Calculated properties

Formula & Symmetry & Method & Formation energy per atom [eV atom⁻¹] \\
\hline
Tl2InPaCl8 & No. 10 & r2SCAN+rVV10 & -1.61 \\
FrCdSbTe3 & P21/m & r2SCAN+rVV10 & -0.59 \\
Cu6Zn3Si & P21/m & r2SCAN & -0.05 \\
K2CuIBr6 & No. 139 & r2SCAN+rVV10 & -0.86 \\
NpIrAl4Si2 & No. 123 & r2SCAN & -0.62 \\
YRh6Ga5 & Cmmm & r2SCAN & -0.76 \\
Mg2WRh5B2 & No. 127 & r2SCAN & -0.47 \\
Ti4Ni15Zn & P4/mmm & r2SCAN & -0.40 \\
NaRaPO4 & No. 156 & r2SCAN & -2.81 \\
K2Cu3InF12 & No. 12 & r2SCAN & -2.31 \\
K3CdIn3Br8 & R-3m & r2SCAN+rVV10 & -1.25 \\
CaAg4Si2 & No. 65 & r2SCAN & -0.19 \\